DFT results

Mn3Zn5 (space group Cmmm), (221) surface
functional: RPBE
adsorption energy of H by RPBE: -0.40 eV
adsorption energy of OH by RPBE: -0.57 eV
adsorption energy of H less that of OH by RPBE: 0.17 eV

MnGa2(100) slab (space group P4/mmm)
functional: RPBE
adsorption energy of H by RPBE: -0.27 eV
adsorption energy of N by RPBE: -0.09 eV
adsorption energy of H less that of N by RPBE: -0.18 eV

Nd3CuGe3(20-1) slab (space group C2/m)
functional: RPBE
adsorption energy of H by RPBE: -0.21 eV
adsorption energy of CH3 by RPBE: 0.60 eV
adsorption energy of H less that of CH3 by RPBE: -0.81 eV

Zr5Te6(10-10) slab (space group P-3m1)
functional: RPBE
adsorption energy of H by RPBE: -0.45 eV

FeNbTe3(100) slab (space group P2_1/m)
functional: RPBE
adsorption energy of H by RPBE: 0.485 eV

MoCoB (space group Pnma)
functional: RPBE
adsorption energy of H by RPBE: -0.711 eV
adsorption energy of CO by RPBE: -1.80 eV
adsorption energy of H less that of CO by RPBE: 1.09 eV

Zr3Te (space group I-4), (110) surface
functional: RPBE
adsorption energy of H by RPBE: -0.94 eV

Hf3AlC (space group Cmcm), (011) surface, slab: large
functional: RPBE
adsorption energy of H by RPBE: -0.925 eV

Th3P4-type La3Te4(112) slab, slab: large
functional: RPBE
adsorption energy of H by RPBE: -0.41 eV
adsorption energy of Cl by RPBE: -2.34 eV
adsorption energy of H less that of Cl by RPBE: 1.93 eV

PrIr2Zn4(110) slab (space group P4_2/mnm)
functional: RPBE
adsorption energy of H by RPBE: -0.44 eV

Pt3Bi4Te2 (space group P31m), (0001) surface
functional: RPBE
adsorption energy of H by RPBE: 0.58 eV
adsorption energy of OH by RPBE: 0.60 eV
adsorption energy of H less that of OH by RPBE: -0.01 eV

Cu2ZnSiTe3S(010) slab (space group Cm)
functional: RPBE
adsorption energy of H by RPBE: 0.52 eV

B2 CoGa (space group Pm-3m), (110) surface
functional: RPBE
adsorption energy of H by RPBE: -0.30 eV
adsorption energy of OH by RPBE: 0.27 eV
adsorption energy of H less that of OH by RPBE: -0.58 eV

Re4As6Se3 (space group R3m), (01-12) surface
functional: RPBE
adsorption energy of H by RPBE: -0.22 eV

Al2GeSe(110) slab (space group I-42d)
functional: RPBE
adsorption energy of H by RPBE: 0.09 eV

η-carbide Mo4Ni2C(111) slab, slab: large
functional: RPBE
adsorption energy of H by RPBE: -0.68 eV

orthorhombic copper(II) selenide(001) slab
functional: RPBE
adsorption energy of H by RPBE: 0.00 eV
adsorption energy of Cl by RPBE: 0.46 eV
adsorption energy of H less that of Cl by RPBE: -0.46 eV

Zr10C9 (space group C2/c)
functional: RPBE
adsorption energy of H by RPBE: -0.966 eV

ordered LaTe0.75S0.25(01-18) slab (space group R-3m)
functional: RPBE
adsorption energy of H by RPBE: -0.23 eV
adsorption energy of OH by RPBE: -1.50 eV
adsorption energy of H less that of OH by RPBE: 1.27 eV

NbMnB3(150) slab (space group Cmcm)
functional: RPBE
adsorption energy of H by RPBE: -0.33 eV
adsorption energy of OH by RPBE: -1.04 eV
adsorption energy of H less that of OH by RPBE: 0.71 eV

Fe2Co2Ge(11-20) slab (space group R-3m), slab: large
functional: RPBE
adsorption energy of H by RPBE: -0.55 eV
adsorption energy of N by RPBE: -0.36 eV
adsorption energy of H less that of N by RPBE: -0.197 eV

ErMn2Ge2(103) slab (space group I4/mmm)
functional: RPBE
adsorption energy of H by RPBE: 0.089 eV
adsorption energy of CO by RPBE: -0.87 eV
adsorption energy of H less that of CO by RPBE: 0.96 eV

HoNiGe3 (space group Cmmm), (131) surface
functional: RPBE
adsorption energy of H by RPBE: -0.04 eV

gamma-TiCu(001) slab (space group P4/nmm)
functional: RPBE
adsorption energy of H by RPBE: -0.30 eV